Formula	Space group	Theory	Result
HgBeS2	Pmn21	r²SCAN	volume 19 Å³/atom
C14H26N2O10	P1	r²SCAN+rVV10	mean Bader charge (C) 0.67 e; mean Bader charge (H) 0.20 e; mean Bader charge (O) -1.25 e; mean Bader charge (N) -1.11 e
Li3YBr6	C2	r²SCAN+rVV10	electrons per atom (filled shells, Y 4d) 1.7; electrons per atom (filled shells, Br 4p) 5.5; band centre from the valence band top (filled shells, Br 4p) -1.31 eV
ZrRu6Ga5	Cmmm	r²SCAN	bulk modulus 216 GPa
RaPdO2	Cmcm	HSE	computed band gap 2.4 eV
Ag3P2S8	P-3m1	HSE	computed least direct gap 1.27 eV
Ba8Fe3N8	C2/m	r²SCAN	mean Bader basin volume (Ba) 27.4 Å³; mean Bader basin volume (Fe) 19.4 Å³; mean Bader basin volume (N) 18.0 Å³
K3La3SnS8	R-3m	HSE	computed least direct gap 1.78 eV; computed band gap with spin-orbit coupling 1.73 eV; computed least direct gap with spin-orbit coupling 1.73 eV
FeRh4Ge2	R-3m	r²SCAN	nearest neighbours (Rh–Ge) 2.47 Å; nearest neighbours (Fe–Rh) 2.53 Å
Ti2CrIn	P4/mmm	r²SCAN	permittivity at 633 nm (ε1) 15; permittivity at 633 nm (ε2) 24
Cs2TlRh3F12	R-3m	HSE	computed band gap 2.9 eV
RbNbO(SO4)2	Pnma	HSE	computed least direct gap 4.63 eV; computed band gap with spin-orbit coupling 4.63 eV
VPd12Sb3	P4/mmm	r²SCAN	volume 16 Å³/atom
La2Ir3CuAs4	P-4m2	r²SCAN	wavelength (dip in reflectance) 510 nm; reflectance (dip in reflectance) 35 %
Ni2RhAl3	P4/mmm	r²SCAN	elastic constant (C11) 279 GPa; elastic constant (C12) 131 GPa; elastic constant (C13) 158 GPa; elastic constant (C33) 244 GPa; elastic constant (C44) 130 GPa; elastic constant (C66) 127 GPa
CaYCuSe2S	Cmcm	r²SCAN	bulk modulus 60 GPa